When the reaction O-W(NtBu)2(NMe2)* + H → O-W(NtBu)2* + HNMe2 (ligand's removal by a hydrogen atom; following O-H* + W(NtBu)2(NMe2)2 → O-W(NtBu)2(NMe2)* + HNMe2; the grafted W is bonded to one O of the surface) on (101) surface of α-cristobalite SiO2 with 4.9 Q³ silanols per nm² (periodic cell with a 1.63 nm² cross section) is calculated with HSE06-D3(BJ)//r2SCAN+rVV10 (remark: not checked against measurements; the surface has already gained unpaired spins), the activation barrier (from the adsorbed state) is 0.41 eV.
We ran HSE06-D3(BJ)//r2SCAN+rVV10 on the reaction C3H8(g) → CH(CH3)2* + H* (dissociative adsorption; CH(CH3)2 goes to the In adatom and H to the In rest atom) at an adatom and the nearest rest atom (bare In and bare In) on bare InN(0001)-2×2 surface with In adatoms (1.30 nm² slab cell) (remark: r2SCAN+rVV10 missed its lab check on barriers; its electronic state is in doubt; the path was followed in a higher electronic state; the surface has already gained unpaired spins) and found that its activation barrier (from the adsorbed state) is 1.88 eV and its overall barrier (largest rise from any state to a later one) is 1.88 eV.
We ran r2SCAN+rVV10 on the reaction Al-O + H2S → Al-SH + H-O of one molecule with one Al-O bond in amorphous LaAlO3 (at one 1.73 Å bond picked for a low transition state, with the attacked Al bonded to 4 O, and the leaving O to 2 Al and 1 La at angles of 114° and 138° to the bond) (remark: barely checked against measurements; a learned potential made the glass; other bonds change too; probably about 0.2 eV too low, to judge by coupled cluster on molecules; the search is unsure in glasses with a metal; the attacked bond doesn't fully break) and found that its activation barrier (from the molecule's lowest state beside the bond) is 0.05 eV.
When the etch step (*N)2Si(OH)2 + H2O(g) → (*N)Si(OH)3 + *NH (H2O breaking the Si-N back bond; once the site has reacted with 1 H2O) on Si3N4 (amorphous, surface NH2: 4.3 nm⁻², surface NH: 4.3 nm⁻²) (at the Si atom initially bonded to two O (1.65, 1.66 Å) and two N (1.74, 1.74 Å), 1.74 Å bond cleaved, 1.16 nm² surface cell) is calculated with RPBE//r2SCAN+rVV10 (remark: r2SCAN+rVV10 missed its lab check on barriers; its edge-sharing tetrahedra may be unusually reactive; one patch of a glass that a learned potential made; one site of one small amorphous model; the surface is metastable, as it has a lower form), the activation barrier (from the adsorbed state) is 1.44 eV, the transition-state energy (relative to the separated reactants) is 1.25 eV and the reverse barrier is 1.29 eV.